{"formula": "wurtzite GaN", "sg": "P63mc", "case": "P on N's site next to interstitial Li, charge +1, atom: Ga with 3 N at 1.88 to 1.99 Å, 1 P at 2.22 Å and 1 Li at 2.34 Å, 2.2 Å from the defect", "xc": "HSE06 ΔSCF on r2SCAN geometries", "remark": "such values missed their lab check, which had only other elements", "Ga 2p core-level binding energy shift from the defect-free crystal [eV]": 0.52}
{"formula": "amorphous In-Ga-Zn oxide (In:Ga:Zn = 1:4:1)", "case": "Ga atom (neighbours O at 1.83, 1.89 and 1.94 Å; H at 1.52 Å; nearest metal Ga at 3.11 Å; 1.52 Å from the defect) at an O vacancy holding one H (charge -1; as H on metal; the missing O was bonded to 1 In and 2 Ga; nearest metals In at 1.7 Å, Ga at 1.9 Å, Ga at 1.9 Å, Ga at 3.2 Å and Ga at 3.6 Å)", "xc": "r2SCAN ΔSCF", "remark": "not checked against measurements; a learned potential made the glass; metals trap two of the electrons, and in HSE06 such forms are almost never as stable as charge +1; without the cell's charged background, about 0.2 eV higher per unit of positive charge", "XPS chemical shift ΔEb of the Ga 2p level relative to its mean in the defect-free film [eV]": -0.38}
{"formula": "amorphous oxide of Ga and Zn in the atomic ratio 5:1", "case": "Ga atom (neighbours O at 1.79, 1.83 and 1.83 Å; H at 1.59 Å; nearest metal Ga at 3.08 Å; 1.59 Å from the defect) at an O vacancy with two H 2.7 and 4.2 Å away (charge +2; as one H on metal and a hydroxyl; the missing O was bonded to 3 Ga; the metals nearest to the vacant site are Ga at 2.0 Å, Ga at 2.1 Å, Ga at 2.4 Å, Ga at 2.8 Å and Ga at 3.4 Å)", "xc": "HSE06 ΔSCF on r2SCAN geometries", "remark": "not checked against measurements; a learned potential made the glass; without the cell's charged background, about 0.2 eV higher per unit of positive charge", "XPS chemical shift ΔEb of the Ga 2p level relative to its mean in the defect-free film [eV]": 0.11}
{"formula": "amorphous In-Ga-Zn oxide (In:Ga:Zn = 2:3:1)", "case": "Ga atom (neighbours O at 1.82, 1.82, 1.84 and 1.93 Å; nearest metal Ga at 3.27 Å; 2.44 Å from the defect) at interstitial H (charge +1; as a hydroxyl; nearest metals Ga at 2.4 Å, Ga at 2.7 Å, Ga at 2.7 Å, Ga at 3.4 Å and In at 3.5 Å)", "xc": "LAK ΔSCF on r2SCAN geometries", "remark": "not checked against measurements; a learned potential made the glass; without the cell's charged background, about 0.2 eV higher per unit of positive charge", "XPS chemical shift ΔEb of the Ga 2p level relative to its mean in the defect-free film [eV]": 0.20}